Computed values

Crystal	System	Method	Remark	Result
bare RuAl(110)	surface Ru atom (bonded to 6 Al and 4 Ru, and to N of the adsorbate; 0.2 Å above the adsorbate-free surface's top heavy atom) beside intact adsorbed MeNH2, coverage 1.00 per nm²	PBEsol ΔSCF on r²SCAN+rVV10 geometries	its lab check passed, but had no case like this; its calibration, in a metal, may not carry over	core-level Ru 3d5/2 binding energy (from the Fermi level, calibrated to one measured line) 278.92 eV
(0001) face of ruthenium with 25% of its hcp hollows filled by oxygen in a 2×2 superstructure	surface Ru atom (bonded to 9 Ru, and to N of the adsorbate; 1.2 Å below the adsorbate-free surface's top heavy atom; one of 2 alike) beside intact adsorbed 1,3-dimethylimidazol-2-ylidene, adsorbate coverage of 0.99 per nm²	PBEsol ΔSCF on r²SCAN+rVV10 geometries	its lab check passed, but had no case like this; a bond of the surface opens	core-level Ru 3d5/2 binding energy (from the Fermi level, calibrated to one measured line) 279.98 eV; core-level Ru 3d5/2 binding-energy shift (relative to the substrate's own line) -0.02 eV